DFT results

Lu3CuO6 (space group P-1), +3% uniaxial strain along [010] / PBEsol / energy relative to the unstrained cell: 9.428 meV/atom / uniaxial stress, positive in tension: 8.538 GPa
TaW5Mo (space group Fmm2), -4.5% biaxial strain in the (001) plane, other dimensions held / MACE-MPA-0 (machine-learned potential) / energy relative to the unstrained cell: 195.3 meV/atom / mean in-plane stress, positive in tension: -48.45 GPa